At the DFT (r2SCAN) level, BaTi12S16 in Cm, no. 8 shows an avg. Bader vol. (Ba) of 29.6 Å³, an avg. Bader vol. (Ti) of 9.5 Å³ and an avg. Bader vol. (S) of 23.6 Å³.
At the DFT (r2SCAN) level, Sr2PdZn3Sn4 in P-4m2, no. 115 shows a Zn–Sn nearest-neighbor distance of 2.63 angstrom, a Pd–Sn nearest-neighbor distance of 2.71 angstrom and a Sr–Sn nearest-neighbor distance of 3.52 angstrom.